DFT results

Task: estimate the HISS result for an O dangling bond (back-bonded to two Al atoms) with added H near the amorphous Al$_{2}$O$_{3}$/monolayer WSe$_{2}$ interface (z = 1.3 Å into amorphous Al$_{2}$O$_{3}$, with z = 0 at interface 1) (remark: one site in one model; the defect moves or rebonds away from this site; a lower structure may be missing; not checked against measurements).
Answer: binding energy (positive if bound) relative to a free H atom (Fermi level at the VBM of monolayer WSe2) 3.80 eV, binding energy (positive if bound) relative to a free H atom (Fermi level at mid-gap of monolayer WSe2) 2.89 eV and binding energy (positive if bound) relative to a free H atom (Fermi level at the CBM of monolayer WSe2) 1.98 eV

Q: What does r²SCAN-D4/SMD//B3LYP-D4 give for H$_{3}$PO$_{4}$ attack on a MoO$_{2}$(OH)-OMoO$_{2}$OH cluster representing MoO$_{3}$ with Mo–O bond rupture in aqueous medium (3 added explicit waters, c(etchant) = 1 mol/L, via initial addition of the new group to the metal) (remark: this method missed its lab check; includes the metal's uptake of water; the metal may hold too few waters; forms with a further bridge, which can be much lower, were left out)?
A: The Gibbs energy of the first transition state relative to the separated reactants (Mo-O forms and H transfer, 25 °C) is 6.5 kJ/mol, the Gibbs energy of the intermediate relative to the separated reactants (with the bond whole and a new group other than water on the metal, 25 °C) is -25.2 kJ/mol, the Gibbs energy of the second transition state relative to the separated reactants (Mo-O breaks, 25 °C) is 6.1 kJ/mol and the Gibbs energy of the product complex relative to the separated reactants (25 °C) is -11.3 kJ/mol.

Task: estimate the HSE06 on r²SCAN geometries result for a Zn atom (bonded to 4 O at 1.95 to 1.99 Å) in amorphous oxide with a metal composition of In:Ga:Zn = 1:1:4 (quenched structure 5, no defects) (remark: such values missed their lab check; a learned potential made the glass).
Answer: quadrupole coupling C_Q of ⁶⁷Zn 17.4 MHz

Q: What does r²SCAN ΔSCF give for the aluminum-carbon pair (Al$_{B}$–C$_{B}$) in h-BN (at the measured lattice, charge -1, atom: N with 1 C at 1.31 Å, 1 B at 1.46 Å and 1 Al at 1.87 Å, 1.3 Å from the defect) (remark: such values missed their lab check)?
A: The core-level N 1s binding-energy shift (relative to the perfect crystal) is -0.74 eV, the initial-state part of the N 1s shift (relative to the perfect crystal) is -0.52 eV and the final-state (screening) part of the N 1s shift (relative to the perfect crystal) is -0.22 eV.

Task: estimate the DFT-r2SCAN result for a Ga atom (with a share of the trapped electrons; neighbours O at 1.84, 1.86 and 2.03 Å; nearest metal Ga at 2.37 Å; 1.58 Å from the defect) at an O vacancy (charge 0; the missing O was bonded to 3 Ga; nearest metals Ga at 1.6 Å, Ga at 1.7 Å, Zn at 3.4 Å, Zn at 3.4 Å and Ga at 3.5 Å) in amorphous gallium zinc oxide with an atomic Ga:Zn ratio of 2:1 (remark: not checked against measurements; a learned potential made the glass; includes a lasting rearrangement of the glass; with the core hole its sign may differ).
Answer: initial-state Ga 1s binding-energy shift (relative to its element's mean in the defect-free film) 0.14 eV and initial-state Ga 1s binding-energy shift (relative to the same atom without the defect) 0.14 eV

Task: estimate the LC-ωPBE-D3(BJ)/SMD//B3LYP-D4 with no outer waters result for the equilibrium [Ge(OH)$_{5}$]⁻ + C$_{2}$H$_{4}$O$_{3}$ ⇌ [Ge(C$_{2}$H$_{2}$O$_{3}$)(OH)$_{3}$]⁻ + 2 H$_{2}$O in aqueous solution (ligand, in any protonation state: glycolate) (remark: not checked against measurements, and ωB97M-V/SMD's mean absolute error on binding constants is 9.3 log units).
Answer: log10 of the equilibrium constant at 25 °C 12.3

Task: estimate the r²SCAN+rVV10 result for a wurtzite-structured ZnO(0001) thin film with tungsten-terminated WN(0001) top and bottom electrodes shorted together (8 cation planes thick, NiAs-type WN strained to fit the film, single domain, planes counted from the interface that the polarization points away from) (remark: not checked against measurements; an interface reacted).
Answer: mean cation Bader charge in cation plane 1 0.39 e, mean cation Bader charge in cation plane 2 1.25 e, mean cation Bader charge in cation plane 3 1.27 e, mean cation Bader charge in cation plane 4 1.26 e, mean cation Bader charge in cation plane 5 1.26 e and mean cation Bader charge in cation plane 6 1.25 e

Q: What does DFT-r2SCAN give for antimony at the sigma-3 (110) CSL twist boundary of body-centred cubic Mo (solute at the Mo site with the most free volume, 1 atom per 0.84 nm²) (remark: this method missed its lab check)?
A: The segregation energy from a substitutional site in bulk Mo (negative if bound) is -0.13 eV.

Task: estimate the rev-vdW-DF2//r²SCAN+rVV10 result for the reaction AlMe3 → AlMe2* + Me* (dissociative adsorption) on clean r-TiO$_{2}$(110) (1.15 nm² supercell) (remark: not checked against measurements; sensitive to the slab's thickness).
Answer: adsorption energy before reaction (negative if bound) -1.26 eV and reaction energy (from the separated reactants to the product, at the best site found) -1.95 eV

Q: What does DFT-HSE06 give for the nitrogen-nitrogen pair (N$_{O}$–N$_{O}$) in hafnon (HfSiO$_{4}$) (charge +1, spin 1/2, about C1 symmetry, nucleus: Hf with 7 O at 2.09 to 2.28 Å and 1 N at 2.39 Å, 3.27 Å from the atom with the most spin) (remark: a lower, rearranged state exists; the isotropic part lacks core polarization)?
A: The principal ¹⁷⁷Hf hyperfine value (smallest in size) is 37.2 MHz, the principal ¹⁷⁷Hf hyperfine value (middle in size) is 37.6 MHz and the principal ¹⁷⁷Hf hyperfine value (largest in size) is 53.0 MHz.

Q: What does harmonic transition-state theory on RPBE//rev-vdW-DF2 give for the reaction SiH2I2* → SiH2I* + I* on Ni/Si-terminated NiSi(111) precovered with 7.8 Ni per nm² (1.16 nm² cell) (remark: the surface itself rearranges; an adsorbate has partly split; an adsorbed state may be short-lived; it may split as it lands; the path may rise further; only an estimate, as no saddle converged; further bonds break past the saddle)?
A: The log10 of the forward rate constant in s⁻¹ (200 °C) is 12.0, the log10 of the forward rate constant in s⁻¹ (300 °C) is 12.1 and the log10 of the forward rate constant in s⁻¹ (400 °C) is 12.1.

Q: What does DFT-r2SCAN give for F-43m BP with [Te_P] = 1.3×10²¹ cm⁻³ (3.12% of P sites) (periodically repeated neutral dopants, lattice constants fixed at the undoped r2SCAN values) (remark: not checked against measurements)?
A: The change from spin-orbit coupling in the Fermi level's depth in the band (undoped host with as many electrons in rigid bands) is 0.000 eV.

Task: estimate the DFT-HSE06 result for the fluorine-vacancy pair (F$_{O}$–V$_{Ga}$) in beta-Ga$_{2}$O$_{3}$ in C2/m, no. 12 (4 O around the Ga site (mean 1.84 Å) and 3 Ga around the O site (mean 1.91 Å), M = 3 μ_B for charge +1, 2 μ_B for charge 0, charge +1 in its metastable form) (remark: the host also self-traps holes; such energies were too low in their lab check).
Answer: vertical photoionization energy (hole release from charge +1) 1.90 eV

Q: What does RPBE//rev-vdW-DF2 give for CH$_{3}$N(CH$_{2}$)CH$_{2}$CH$_{2}$N(CH$_{3}$)CH$_{3}$* → CH$_{3}$N(CH)CH$_{2}$CH$_{2}$N(CH$_{3}$)CH$_{3}$* + H* on the Al-terminated Ni$_{2}$Al$_{3}$(10$\bar{1}$1) surface (remark: not checked against measurements)?
A: The reaction energy (each species adsorbed separately) is 0.14 eV.

Q: What does DD-PBE0 on HSE06 geometries give for S on C's site next to a vacancy of Si in 4H-SiC in P63mc (4H polytype, charge 0, spin 1, on the hexagonal site of C and the hexagonal site of Si, about Cs symmetry, nucleus: C with 4 Si at 1.88 to 1.90 Å, 2.95 Å from the atom with the most spin, mean of 2 alike)?
A: The isotropic ¹³C hyperfine coupling a is 6.82 MHz, the axial ¹³C hyperfine coupling b (A∥ = a + 2b) is 2.42 MHz and the net spin on the atom (in its Voronoi cell) is 0.042 electrons.

Q: What does r²SCAN-D4//ωB97X-D3(BJ) give for the gas-phase ligand exchange Nb((CH3)3CN)(N(CH3)2)3 + SiH(CH3)3 → NbH((CH3)3CN)(N(CH3)2)2 + Si(CH3)3(N(CH3)2) (remark: not checked against measurements)?
A: The reaction enthalpy at 298 K is 36.9 kJ/mol.